Calculated properties

SnGeO4 (Cmmm), (010) surface, 13.3 Å film
functional: rigid-ion Morse (force field)
specific surface energy: 1.89 J/m²

fluorite-type CoSi$_2$ (1 1 1) surface (Fm$\bar{3}$m), 18.6 Å film
functional: PBE
specific surface energy: 1.45 J/m²

tetragonal scheelite VBiO$_4$ (0 0 1) surface, 8.7 Å film
functional: PBEsol
specific surface energy: 0.48 J/m²

α-cristobalite SiO$_2$ (0 0 1) surface, 8.9 Å film
functional: LDA
remark: doubtful: it includes the strain energy of another functional's geometry
specific surface energy: 2.15 J/m²
experiment: SiO2 (amorphous): mean surface energy 0.26 J/m² (296 K, total surface energy (enthalpy), heat of solution)